Calculated properties

Co in P63/mmc, step along [0001] on the (10-10) surface, unreconstructed, terrace ending in a close pair of planes, one layer high, from the vicinal (2-1-10) surface with terraces 3.7 Å wide, lowest-energy edge termination in PBEsol, whose least coordinated atom is Co with 7 neighbours; RPBE on rescaled PBEsol geometries (remark: such dipoles came out smaller than the few measured ones); step dipole moment per repeat unit (positive when it reduces the work function) 0.140 D